{"formula": "monoclinic FeNaKF5", "sg": "C2/m, #12", "xc": "r2SCAN", "highest spin magnetic moment among all atomic sites [μB]": 4.260}